{"formula": "NaLiInGaS₄", "sg": "No. 82", "xc": "HSEsol", "remark": "doubtful: the cell and its end members may not have kept one structure", "formation energy referenced to the I-4 phases of Li₂InGaS₄ and Na₂InGaS₄ [meV atom⁻¹]": 26.51}